When LaGaSeS (Pm) is calculated with PBEsol (remark: without LO-TO splitting), the maximum zone-center phonon frequency (no LO-TO splitting) is 227 cm-1.
We ran r2SCAN on TaNbIr<sub>4</sub>Al<sub>6</sub> (I4/mmm) (remark: without LO-TO splitting) and found that its maximum zone-center phonon frequency (no LO-TO splitting) is 440 cm-1.
When Sr<sub>2</sub>GeO<sub>4</sub> (Ama2) (-3% equibiaxial strain in (010), other strain components zero) is calculated with r2SCAN (remark: without LO-TO splitting), the maximum zone-center phonon frequency (no LO-TO splitting) is 780 cm-1.
When SrLa2Se4 (Fd-3m) is calculated with PET-OMAD-S (machine-learned potential) (remark: without LO-TO splitting), the maximum zone-center phonon frequency (no LO-TO splitting) is 167 cm-1.
We ran BEEF-vdW on Ca<sub>2</sub>ScNbO<sub>6</sub> (Fm-3m) (remark: without LO-TO splitting) and found that its maximum zone-center phonon frequency (no LO-TO splitting) is 857 cm-1.
When BaB<sub>2</sub>GeO<sub>6</sub> (R-3) is calculated with PBEsol (remark: without LO-TO splitting), the maximum zone-center phonon frequency (no LO-TO splitting) is 1222 cm-1.
We ran MACE-MPA-0 (machine-learned potential) on Al<sub>4</sub>PAs<sub>2</sub>Sb (R3m) (remark: without LO-TO splitting) and found that its maximum zone-center phonon frequency (no LO-TO splitting) is 424 cm-1.
When CsSnSe<sub>3</sub> (P-1) is calculated with r2SCAN (remark: without LO-TO splitting), the maximum zone-center phonon frequency (no LO-TO splitting) is 249 cm-1.
When MgHg<sub>2</sub>Zn<sub>3</sub>Te<sub>6</sub> (P3m1) is calculated with MACE-MPA-0+D3(BJ) (machine-learned potential) (remark: without LO-TO splitting), the maximum zone-center phonon frequency (no LO-TO splitting) is 263 cm-1.
When CrNi<sub>3</sub>Zn<sub>2</sub> (P4/mmm) (in the MoNi<sub>3</sub>Zn<sub>2</sub> lattice) is calculated with PET-OMat-S (machine-learned potential) (remark: without LO-TO splitting), the maximum zone-center phonon frequency (no LO-TO splitting) is 254 cm-1.
When Au<sub>2</sub>In<sub>2</sub>BiSb (P-4m2) ((001) in-plane biaxial strain of +1%) is calculated with r2SCAN (remark: without LO-TO splitting), the maximum zone-center phonon frequency (no LO-TO splitting) is 128 cm-1.
When Rb<sub>2</sub>NaIrO<sub>6</sub> (Fm-3m) is calculated with SevenNet-0 (machine-learned potential) (remark: without LO-TO splitting), the maximum zone-center phonon frequency (no LO-TO splitting) is 718 cm-1.